Simulation summary

Crystal, Symmetry, Method, Formation energy [eV per atom], measured
Ta2Hf2Ru, "I4/mmm, tetragonal", DFT (PBEsol), -0.11, -
TaN, P63/mmc, MACE-MPA-0 (machine-learned potential), -1.00, TaN (hexagonal): formation enthalpy -251 kJ/mol (298 K)